First-principles data

Within a fit to the RPA's screening (on r2SCAN's bands), strontium uranate in R-3m is found to have a range-separation parameter of the model dielectric function of 1.42 Å⁻¹. Within a fit to the RPA's screening (on r2SCAN's bands), ordered Ba0.5Sr0.5TiO3 in R3m is found to have a range-separation parameter of the model dielectric function of 1.44 Å⁻¹. Within a fit to the RPA's screening (on r2SCAN's bands), AlAgSiTe4 in I-4 is found to have a range-separation parameter of the model dielectric function of 1.17 Å⁻¹. Within a fit to the RPA's screening (on r2SCAN's bands), the potassium silver chloride K3AgCl4 in R3m is found to have a range-separation parameter of the model dielectric function of 1.27 Å⁻¹. the lithium indium bromide LiIn3Br6 in P21/c was studied in a fit to the RPA's screening (on r2SCAN's bands), where its range-separation parameter of the model dielectric function equals 1.17 Å⁻¹. Within a fit to the RPA's screening (on r2SCAN's bands), TlHCl2 in I4/mcm is found to have a range-separation parameter of the model dielectric function of 1.20 Å⁻¹. Li2Cs3GeAs3 in P-62m was studied in a fit to the RPA's screening (on r2SCAN's bands), where its range-separation parameter of the model dielectric function equals 1.11 Å⁻¹. K2SiH2F4 in Imm2 was studied in a fit to the RPA's screening (on r2SCAN's bands), where its range-separation parameter of the model dielectric function equals 1.43 Å⁻¹. thallous fluoride in P4/nmm was studied in a fit to the RPA's screening (on r2SCAN's bands), where its range-separation parameter of the model dielectric function equals 1.23 Å⁻¹. cesium hydride in P63/mmc was studied in a fit to the RPA's screening (on r2SCAN's bands), where its range-separation parameter of the model dielectric function equals 1.14 Å⁻¹. the cesium silver aluminum phosphide Cs2AgAlP2 in Ibam was studied in a fit to the RPA's screening (on r2SCAN's bands), where its range-separation parameter of the model dielectric function equals 1.21 Å⁻¹. KLiTe in P-6m2 was studied in a fit to the RPA's screening (on r2SCAN's bands), where its range-separation parameter of the model dielectric function equals 1.09 Å⁻¹. mercury(II) iodide in I-42d was studied in a fit to the RPA's screening (on r2SCAN's bands), where its range-separation parameter of the model dielectric function equals 1.13 Å⁻¹. Within a fit to the RPA's screening (on r2SCAN's bands), the potassium silver sulfide KAg3S2 in P-3m1 is found to have a range-separation parameter of the model dielectric function of 1.16 Å⁻¹. Within a fit to the RPA's screening (on r2SCAN's bands), ZnBe(SeCN)4 in P-4 is found to have a range-separation parameter of the model dielectric function of 1.14 Å⁻¹. Within a fit to the RPA's screening (on r2SCAN's bands), Zr2Se3S in R-3m is found to have a range-separation parameter of the model dielectric function of 1.23 Å⁻¹.